Calculations on an O atom (neighbours Ga at 1.87 Å (which has 4 O), Zn at 2.09 Å (4 O), In at 2.15 Å (5 O), In at 2.27 Å (6 O); 2.25 Å from the defect) at an O vacancy (charge +2; the missing O was bonded to 2 In, 1 Ga and 1 Zn; nearest metals In at 2.0 Å, Zn at 2.1 Å, Ga at 2.3 Å, In at 2.8 Å and In at 2.8 Å) in melt-quenched amorphous InGaZnO4 (quench rate 3 K/ps) with HSE06 ΔSCF on r²SCAN geometries (remark: not checked against measurements; a learned potential made the glass; includes a lasting rearrangement of the glass; without the cell's charged background, about 0.2 eV higher per unit of positive charge) yield an O 1s core-level shift (CLS) from the mean O binding energy in the pristine film of 0.04 eV.

Calculations on the reaction benzotriazole → C6H4N3* + H* (by N-H scission, opening one of the surface's Si-N bonds) on amorphous Si3N4 with 4.3 NH2 and 4.3 NH per 100 Å² of surface (1.16 nm² cell) with HSE06-D3(BJ)//r²SCAN+rVV10 (remark: not checked against measurements; its edge-sharing tetrahedra may be unusually reactive; one patch of a glass that a learned potential made; the slab has a lower form) yield an energy change of reaction from isolated reactants to adsorbed products of -0.79 eV.

Calculations on gaseous CH2CHCHCCH2 (10 Pa in 100 Pa of N2) with unimolecular rate theory on CCSD(T)//PBE0-D3(BJ) (remark: the same calculation in ωB97M-V missed its lab check on main-group rates; faster routes may be missing) yield a decadic logarithm of the maximum total rate coefficient for single-step unimolecular decomposition in s⁻¹ at 100 °C of -32.2, a decadic logarithm of the maximum total rate coefficient for single-step unimolecular decomposition in s⁻¹ at 200 °C of -21.8, a decadic logarithm of the maximum total rate coefficient for single-step unimolecular decomposition in s⁻¹ at 300 °C of -14.9, a decadic logarithm of the maximum total rate coefficient for single-step unimolecular decomposition in s⁻¹ at 400 °C of -10.1 and a conservative (lower-bound) decomposition temperature, total one-step unimolecular rate of 0.01 s⁻¹ of 680 °C.

With r²SCAN, we obtain for the Σ29 (423)[11-2] symmetric tilt grain boundary in diamond-cubic Si a distance from the centre of the largest interstitial void to the nearest atomic nucleus of 2.79 Å.